{"compound": "MnFe4Ni15", "space_group": "P4/mmm", "method": "PET-OMat-S (machine-learned potential)", "shear modulus (Hill average) [GPa]": 94.40, "Young's modulus (Hill average) [GPa]": 238.0, "elastic constant C11 [GPa]": 240.6, "elastic constant C12 [GPa]": 127.2, "elastic constant C13 [GPa]": 128.3, "elastic constant C33 [GPa]": 240.6}
{"compound": "Zr3Ga3Al", "space_group": "C2/m", "method": "PET-MAD-S 1.6 (machine-learned potential)", "shear modulus (Hill average) [GPa]": 69.35, "Young's modulus (Hill average) [GPa]": 172.3, "Poisson's ratio (Hill average)": 0.242, "longitudinal speed of sound in a polycrystal [km/s]": 5.607, "transverse speed of sound in a polycrystal [km/s]": 3.270, "elastic Debye temperature [K]": 407.2}
{"compound": "ZrTiPd6", "space_group": "P63/mmc", "method": "EAM (force field)", "shear modulus (Hill average) [GPa]": 31.64, "Young's modulus (Hill average) [GPa]": 88.63, "elastic constant C11 [GPa]": 190.2, "elastic constant C12 [GPa]": 137.4, "elastic constant C13 [GPa]": 111.6, "elastic constant C33 [GPa]": 240.0}
{"compound": "ZnWN2", "space_group": "P63/mmc", "method": "PET-OMat-S (machine-learned potential)", "shear modulus (Hill average) [GPa]": 70.42, "Young's modulus (Hill average) [GPa]": 194.8, "elastic constant C11 [GPa]": 506.8, "elastic constant C12 [GPa]": 230.7, "elastic constant C13 [GPa]": 136.0, "elastic constant C33 [GPa]": 494.0}
{"compound": "HfTiS4", "space_group": "Imma", "method": "r²SCAN", "shear modulus (Hill average) [GPa]": 34.46, "Young's modulus (Hill average) [GPa]": 84.65, "Poisson's ratio (Hill average)": 0.228, "longitudinal speed of sound in a polycrystal [km/s]": 4.614, "transverse speed of sound in a polycrystal [km/s]": 2.738, "elastic Debye temperature [K]": 325.4}
{"compound": "BaO", "space_group": "F-43m", "method": "DFT-LDA", "shear modulus (Hill average) [GPa]": 9.24, "Young's modulus (Hill average) [GPa]": 26.34, "elastic constant C11 [GPa]": 64.09, "elastic constant C12 [GPa]": 56.14, "elastic constant C44 [GPa]": 16.07, "Poisson's ratio (Hill average)": 0.425, "expt.": "BaO (rock salt, Fm-3m): shear modulus 35.55 GPa (single crystal, 298 K, Hill average from single-crystal constants, ultrasonic pulse), Poisson's ratio 0.256 (single crystal, 298 K, Hill average from single-crystal constants, ultrasonic pulse)"}
{"compound": "AgCuIn2Se4", "space_group": "I-42m", "method": "GGA-PBEsol", "shear modulus (Hill average) [GPa]": 18.20, "Young's modulus (Hill average) [GPa]": 49.50, "elastic constant C11 [GPa]": 73.89, "elastic constant C12 [GPa]": 52.91, "elastic constant C13 [GPa]": 51.36, "elastic constant C33 [GPa]": 71.82}
{"compound": "Cd2In2O5", "space_group": "R3m", "method": "MACE-MPA-0 (machine-learned potential)", "shear modulus (Hill average) [GPa]": 26.12, "Young's modulus (Hill average) [GPa]": 72.91, "elastic constant C11 [GPa]": 157.9, "elastic constant C12 [GPa]": 118.4, "elastic constant C13 [GPa]": 79.59, "elastic constant C33 [GPa]": 179.4}
{"compound": "BaSrAgB2S6", "space_group": "Cm", "method": "PET-OMAD-S (machine-learned potential)", "shear modulus (Hill average) [GPa]": 12.49, "Young's modulus (Hill average) [GPa]": 34.01, "highest zone-centre vibration of the computed cell [cm⁻¹]": 894.6, "Poisson's ratio (Hill average)": 0.361, "longitudinal speed of sound in a polycrystal [km/s]": 3.869, "transverse speed of sound in a polycrystal [km/s]": 1.802}
{"compound": "Mg2Cd2Te3S", "space_group": "Cm", "method": "MACE-MPA-0+D3(BJ) (machine-learned potential)", "shear modulus (Hill average) [GPa]": 12.78, "Young's modulus (Hill average) [GPa]": 34.89, "highest zone-centre vibration of the computed cell [cm⁻¹]": 326.6, "energy of mixing from MgCdTe2 and MgCdS2 in the Cm structure [meV/atom]": 17.84, "Poisson's ratio (Hill average)": 0.365, "longitudinal speed of sound in a polycrystal [km/s]": 3.632}
{"compound": "MgCu3O4", "space_group": "Pm-3m", "method": "MACE-MPA-0 (machine-learned potential)", "shear modulus (Hill average) [GPa]": 44.12, "Young's modulus (Hill average) [GPa]": 121.8, "highest zone-centre vibration of the computed cell [cm⁻¹]": 426.0, "Poisson's ratio (Hill average)": 0.381, "longitudinal speed of sound in a polycrystal [km/s]": 6.131, "transverse speed of sound in a polycrystal [km/s]": 2.692}
{"compound": "SrSiV2O8", "space_group": "P-3", "method": "GGA-PBEsol", "remark": "doubtful: the cell is unstable against strain in DFT", "shear modulus (Hill average) [GPa]": 41.35, "Young's modulus (Hill average) [GPa]": 105.3, "elastic constant C11 [GPa]": 151.9, "elastic constant C12 [GPa]": 60.21, "elastic constant C13 [GPa]": 40.76, "elastic constant C33 [GPa]": 119.4}
{"compound": "HgPF6Br", "space_group": "P1", "method": "rVV10", "shear modulus (Hill average) [GPa]": 7.20, "Young's modulus (Hill average) [GPa]": 19.69, "Poisson's ratio (Hill average)": 0.368}
{"compound": "Pb8Se3S3", "space_group": "C2/m", "method": "SevenNet-l3i5 (machine-learned potential)", "shear modulus (Hill average) [GPa]": 7.94, "Young's modulus (Hill average) [GPa]": 21.67, "highest zone-centre vibration of the computed cell [cm⁻¹]": 215.0, "Poisson's ratio (Hill average)": 0.365, "longitudinal speed of sound in a polycrystal [km/s]": 2.187, "transverse speed of sound in a polycrystal [km/s]": 1.007}
{"compound": "Ta2Ti3Pt3", "space_group": "Cmmm", "method": "MACE-MPA-0 (machine-learned potential)", "shear modulus (Hill average) [GPa]": 35.61, "Young's modulus (Hill average) [GPa]": 100.4, "highest zone-centre vibration of the computed cell [cm⁻¹]": 195.1, "energy of mixing from Ta5Pt3 and Ti5Pt3 in the Cmmm structure [meV/atom]": 20.07, "Poisson's ratio (Hill average)": 0.410, "longitudinal speed of sound in a polycrystal [km/s]": 4.081}
{"compound": "Mo2Ni", "space_group": "I4/mcm", "method": "EAM (force field)", "shear modulus (Hill average) [GPa]": 128.1, "Young's modulus (Hill average) [GPa]": 327.9, "elastic constant C11 [GPa]": 418.5, "elastic constant C12 [GPa]": 186.6, "elastic constant C13 [GPa]": 163.7, "elastic constant C33 [GPa]": 375.3}
{"compound": "Sc5Ir4In", "space_group": "P4/mmm", "method": "PET-OMat-S (machine-learned potential)", "shear modulus (Hill average) [GPa]": 56.83, "Young's modulus (Hill average) [GPa]": 145.4, "elastic constant C11 [GPa]": 223.8, "elastic constant C12 [GPa]": 73.97, "elastic constant C13 [GPa]": 74.77, "elastic constant C33 [GPa]": 129.6}
{"compound": "Mg5Ag4Cu", "space_group": "P4/mmm", "method": "PET-OMat-S (machine-learned potential)", "shear modulus (Hill average) [GPa]": 29.06, "Young's modulus (Hill average) [GPa]": 75.56, "elastic constant C11 [GPa]": 82.25, "elastic constant C12 [GPa]": 51.56, "elastic constant C13 [GPa]": 55.27, "elastic constant C33 [GPa]": 78.11}
{"compound": "Sr2La2CoTe2O12", "space_group": "R-3", "method": "GGA-PBEsol", "shear modulus (Hill average) [GPa]": 47.81, "Young's modulus (Hill average) [GPa]": 125.2, "elastic constant C11 [GPa]": 191.8, "elastic constant C12 [GPa]": 109.3, "elastic constant C13 [GPa]": 59.93, "elastic constant C33 [GPa]": 159.1}
{"compound": "HgIn2PbBr4", "space_group": "C2/m", "method": "SevenNet-l3i5 (machine-learned potential)", "remark": "doubtful: it relaxed to a cell whose proportions differ from the given one's by over 8%", "shear modulus (Hill average) [GPa]": 3.95, "Young's modulus (Hill average) [GPa]": 9.72, "highest zone-centre vibration of the computed cell [cm⁻¹]": 114.7, "Poisson's ratio (Hill average)": 0.231, "longitudinal speed of sound in a polycrystal [km/s]": 1.441, "transverse speed of sound in a polycrystal [km/s]": 0.852}
{"compound": "Sc2Pd8Zn2In3Ga", "space_group": "Immm", "method": "MACE-MPA-0 (machine-learned potential)", "remark": "doubtful: it relaxed to a cell whose proportions differ from the given one's by over 8%", "shear modulus (Hill average) [GPa]": 28.51, "Young's modulus (Hill average) [GPa]": 78.73, "highest zone-centre vibration of the computed cell [cm⁻¹]": 216.6, "energy of mixing from ScPd4ZnGa2 and ScPd4ZnIn2 in the Immm structure [meV/atom]": 2.153, "Poisson's ratio (Hill average)": 0.381, "longitudinal speed of sound in a polycrystal [km/s]": 3.998}
{"compound": "Cs4Cu3AgO4", "space_group": "Fmm2", "method": "r²SCAN", "shear modulus (Hill average) [GPa]": 9.56, "Young's modulus (Hill average) [GPa]": 25.60, "energy of mixing from CsAgO and CsCuO in the I4/mmm structure [meV/atom]": -0.399, "Poisson's ratio (Hill average)": 0.339, "longitudinal speed of sound in a polycrystal [km/s]": 2.823, "transverse speed of sound in a polycrystal [km/s]": 1.393}
{"compound": "RbNbCl6", "space_group": "R-3", "method": "PET-OMAD-S (machine-learned potential)", "shear modulus (Hill average) [GPa]": 4.49, "Young's modulus (Hill average) [GPa]": 11.51, "elastic constant C11 [GPa]": 12.21, "elastic constant C12 [GPa]": 5.27, "elastic constant C13 [GPa]": 5.95, "elastic constant C33 [GPa]": 24.72}
{"compound": "Sc2CF2 MXene", "method": "HSE", "shear modulus (Hill average) [GPa]": 39.76, "Young's modulus (Hill average) [GPa]": 93.14, "elastic constant C11 [GPa]": 259.4, "elastic constant C12 [GPa]": 59.73, "elastic constant C13 [GPa]": 15.41, "elastic constant C33 [GPa]": 15.03}